RhOCp adsorbed on Rh(111)
functional: optB88-vdW//rev-vdW-DF2
remark: the same calculation in rev-vdW-DF2 missed its lab check
formation energy w.r.t. Rh(s) + CH4(g) + H2O(g) + H2(g): 5.46 eV

PFO adsorbed on Ru(0001)
functional: optB88-vdW//rev-vdW-DF2
remark: the same calculation in rev-vdW-DF2 missed its lab check
ΔE_form (ref. H2O(g), PH3(g), HF(g), H2(g)): -2.68 eV

CH2C(CH)NH2 adsorbed on Mo/N-terminated β-Mo2N(001)
functional: optB88-vdW//rev-vdW-DF2
remark: the same calculation in rev-vdW-DF2 missed its lab check; the program warned about an electronic state
E_f [CH4(g)/NH3(g)/H2(g) reference]: 1.40 eV

CH3CH(CH3)NC(CH3)(O)NC(CH3)CH3 on Co(0001)
functional: optB88-vdW//rev-vdW-DF2
remark: the same calculation in rev-vdW-DF2 missed its lab check
ΔE_form (ref. CH4(g), NH3(g), H2O(g), H2(g)): 6.54 eV

Al(C2H5)2 adsorbed on the Al/Ni-terminated NiAl(110) surface
functional: r2SCAN+rVV10//rev-vdW-DF2
remark: the same calculation in rev-vdW-DF2 missed its lab check
formation energy referenced to solid Al and gas-phase CH4 and H2: 1.78 eV

vacant O site near the boundary between non-crystalline ZrO2 and non-crystalline Al2O3, at a depth of 3.0 Å in amorphous Al2O3 from interface 1, 3-fold coordinated by Al, EF = E_VBM of a-ZrO2, relative to molecular O2
functional: DFT (r2SCAN)
remark: one site in one model; not converged with the cell's size; a lower structure may be missing; not checked against measurements
formation energy for a defect charge of +2: -0.52 eV

COOH adsorbed on the Al/Rh-terminated RhAl(110) surface
functional: optB88-vdW//rev-vdW-DF2
remark: the same calculation in rev-vdW-DF2 missed its lab check
E_f [H2O(g)/CH4(g)/H2(g) reference]: 0.99 eV

CH3CH2CC adsorbed on the Co/Si-terminated CoSi2(110) surface
functional: rev-vdW-DF2
remark: this method missed its lab check
energy of formation from CH4(g) and H2(g): 4.04 eV

interstitial hydrogen near the interface between amorphous HfO2 and the underlying amorphous SiO2, host a-HfO2, depth from interface 2: 5.5 Å, bonded neighbors: 1 O at q = +2, 3 Hf at q = -1, Fermi level: VBM of a-HfO2, reservoir: H2 molecules
functional: DFT (r2SCAN)
remark: one site in one model; not checked against measurements
formation energy for a defect charge of +1: -2.73 eV
formation energy for a defect charge of -1: 3.58 eV

(O2)_i in amorphous In–Ga–Zn–O (In:Ga:Zn = 1:2:1), at a site beside a void where it rests at charge 0 as a triplet O2 molecule, with O bonded to In at 2.59 Å, and O bonded to In at 2.45 Å, Fermi level at the conduction band minimum, against O2 gas
functional: HSE06 (relaxed in HSE06)
remark: a learned potential made the glass; not checked against measurements, and a related check on crystals missed; without dispersion; one site in one model; includes a lasting rearrangement of the glass
energy of formation for charge state -1: -0.70 eV

CH adsorbed on Ir(111) precovered with 23.3 B per nm², 1.03 nm² cell
functional: RPBE//rev-vdW-DF2
remark: the same calculation in rev-vdW-DF2 missed its lab check on clean surfaces; the surface itself rearranges; the layer rearranges into a lower form than its reference; the search may have missed a lower arrangement of the layer
energy of formation from CH4(g) and H2(g): 0.15 eV
shift in adsorption energy vs. the clean surface (positive if weaker): -0.67 eV

Hf(NH)I3 adsorbed on the Hf/N-terminated HfN(100) surface
functional: rev-vdW-DF2
remark: this method missed its lab check; the program warned about an electronic state
formation energy w.r.t. Hf(s) + HI(g) + NH3(g) + H2(g): -9.03 eV

interstitial oxygen in amorphous indium zinc oxide (In:Zn = 1:3), at a site where it rests at charge 0 as a peroxide ion, with O bonded to Zn at 2.07 Å, In at 2.28 Å, In at 2.41 Å, and O bonded to Zn at 2.05 Å, Zn at 2.10 Å, In at 2.22 Å, Fermi level at the conduction band minimum, against ½O2
functional: DFT (r2SCAN)
remark: a learned potential made the glass; not checked against measurements, and a related check on crystals missed; one site in one model; includes a lasting rearrangement of the glass
energy of formation for charge state 0: 0.58 eV

one F atom replacing one O atom in amorphous In-Ga-Zn oxide (In:Ga:Zn atomic ratio 3:2:1), O site originally coordinated by three In at 2.08, 2.13 and 2.27 Å, Fermi level at the CBM, relative to ½F2 and ½O2
functional: DFT (r2SCAN)
remark: a learned potential made the glass; not checked against measurements; one site in one model
energy of formation for charge state +1: -1.46 eV

cyclo[C(CH2CH3)(SiH)CHCHCHCH] adsorbate on the Si-terminated IrSi(011) facet (axes b < a < c)
functional: r2SCAN+rVV10//rev-vdW-DF2
remark: the same calculation in rev-vdW-DF2 missed its lab check
E_f [CH4(g)/SiH4(g)/H2(g) reference]: 5.22 eV

interstitial hydrogen near the interface between amorphous Al2O3 and the underlying amorphous InGaZn4O7, on the a-Al2O3 side, 4.0 Å from interface 1, bonds: 1 O at charge +1, 2 Al at charge -1, Fermi level at the valence band maximum of a-InGaZn4O7, chemical potential from H2 molecules
functional: HISS
remark: one site in one model; not checked against measurements
formation energy for a defect charge of +1: -3.43 eV
formation energy for a defect charge of -1: 5.27 eV

(N2)_i in amorphous In–Ga–Zn–O (In:Ga:Zn = 4:2:3), site: beside a void, form at q = 0: N2 molecule, metal bonds: none on either N, EC − EF = 0 eV, reference: N2(g)
functional: HISS
remark: a learned potential made the glass; not checked against measurements; without dispersion; one site in one model
energy of formation for charge state 0: 2.27 eV

chlorine incorporated in place of oxygen in an amorphous In-Ga-O network (In-to-Ga ratio of 3 to 1), mean across sites, EF at CBM, reservoirs ½Cl2 and ½O2
functional: HSE06 (relaxed in HSE06)
remark: a learned potential made the glass; not checked against measurements; the sites that gave a value needn't be typical; some sites trap no further electrons; some of its traps are shallow in r2SCAN, and may ionise in a larger cell
energy of formation for charge state -1: 3.73 eV

one N atom replacing one O atom in amorphous In-Ga-Zn oxide (In:Ga:Zn atomic ratio 5:1:6), mean across sites, EF at CBM, reservoirs ½N2 and ½O2
functional: DD-PBE0
remark: a learned potential made the glass; not checked against measurements, and a related check on crystals missed
energy of formation for charge state +1: 5.49 eV
energy of formation for charge state -1: 3.86 eV

Mo(CH2CHCH) on Mo(110)
functional: optB88-vdW//rev-vdW-DF2
remark: the same calculation in rev-vdW-DF2 missed its lab check
formation energy referenced to solid Mo and gas-phase CH4 and H2: 2.85 eV

oxygen interstitial (O_i) in amorphous InGaZnO4, at a site where it rests at charge 0 as a peroxide ion, with O bonded to In at 2.22 Å, and O bonded to Ga at 1.92 Å, Ga at 2.08 Å, In at 2.39 Å, Fermi level at the conduction band minimum, against ½O2
functional: hybrid DFT (HSE06)
remark: a learned potential made the glass; not checked against measurements, and a related check on crystals missed; one site in one model
energy of formation for charge state 0: 1.35 eV

one Cl atom replacing one O atom in amorphous In-Ga-Zn oxide (In:Ga:Zn atomic ratio 1:1:4), EF = EC, relative to ½Cl2 and ½O2, O site with Zn neighbors at 1.94, 1.99, 2.01 and 2.02 Å in the pristine host
functional: DFT (r2SCAN)
remark: a learned potential made the glass; not checked against measurements; one site in one model; may include the glass's own relaxation
energy of formation for charge state +1: 0.49 eV

Ti(HBr)N adsorbed on the N/Ti-terminated TiN(100) surface
functional: RPBE//rev-vdW-DF2
remark: the same calculation in rev-vdW-DF2 missed its lab check; some starts fell apart, so it may be short-lived
formation energy w.r.t. Ti(s) + HBr(g) + NH3(g) + H2(g): 1.21 eV

one added water molecule (whole or as two hydroxyls) in amorphous Ga-Zn oxide (Ga:Zn = 2:1), at a site beside a void where it rests at charge 0 as a whole molecule, with O bonded to Zn at 2.14 Å, Fermi level at the conduction band minimum, against water vapour
functional: DFT (r2SCAN)
remark: a learned potential made the glass; not checked against measurements, and a related check on crystals missed; without dispersion; one site in one model
energy of formation for charge state 0: -0.84 eV

Rh(CH2CHCH2)2(CH2CCH2)/RhSi(011) (MnP-type, Si-terminated, axes b < a < c)
functional: rev-vdW-DF2
remark: this method missed its lab check
formation energy referenced to solid Rh and gas-phase CH4 and H2: 8.21 eV

AlH(acetylacetonate) adsorbed on Al/Sc-terminated Al3Sc(111), acac: acetylacetonate
functional: r2SCAN+rVV10//rev-vdW-DF2
remark: the same calculation in rev-vdW-DF2 missed its lab check
formation energy w.r.t. Al(s) + CH4(g) + H2O(g) + H2(g): 3.22 eV

CH2CCHCHCHCHCC on the silicon-terminated PtSi(011) surface, Miller index referred to axes b < a < c
functional: RPBE//rev-vdW-DF2
remark: the same calculation in rev-vdW-DF2 missed its lab check
energy of formation from CH4(g) and H2(g): 11.46 eV

SiH2Cl adsorbed on Si-terminated hexagonal MoSi2(10-11)
functional: RPBE//rev-vdW-DF2
remark: the same calculation in rev-vdW-DF2 missed its lab check; a pose with a barely broken bond is lower; some starts fell apart, so it may be short-lived
E_f [SiH4(g)/HCl(g)/H2(g) reference]: -0.79 eV

one F atom replacing one O atom in amorphous In-Ga-Zn oxide (In:Ga:Zn atomic ratio 4:1:1), O site with Ga–O = 2.07 Å and In–O = 2.18, 2.19, 2.20 Å before defect formation, EF = E_CBM, chemical potentials from ½F2 and ½O2
functional: HSE06 (relaxed in HSE06)
remark: a learned potential made the glass; not checked against measurements; one site in one model
energy of formation for charge state +1: -1.54 eV
energy of formation for charge state -1: 1.92 eV

SiF3 adsorbed on Ni-terminated δ-Ni2Si(100) (axes b < a < c)
functional: optB88-vdW//rev-vdW-DF2
remark: the same calculation in rev-vdW-DF2 missed its lab check
E_f [HF(g)/SiH4(g)/H2(g) reference]: -4.93 eV

Al(C2H5)2 adsorbed on Al-terminated θ-CuAl2(001)
functional: RPBE//rev-vdW-DF2
remark: the same calculation in rev-vdW-DF2 missed its lab check
formation energy referenced to solid Al and gas-phase CH4 and H2: 3.30 eV

one added water molecule (whole or as two hydroxyls) in amorphous In-Ga-Zn oxide (In:Ga:Zn = 2:1:3), at a site beside a void where it rests at charge 0 as two hydroxyls, with O bonded to Zn at 2.03 Å, Zn at 2.23 Å, In at 2.27 Å, and O bonded to Ga at 1.89 Å, Zn at 1.99 Å, Zn at 2.20 Å, Fermi level at the conduction band minimum, against water vapour
functional: hybrid DFT (HSE06)
remark: a learned potential made the glass; not checked against measurements, and a related check on crystals missed; without dispersion; one site in one model; includes a lasting rearrangement of the glass
energy of formation for charge state 0: -1.28 eV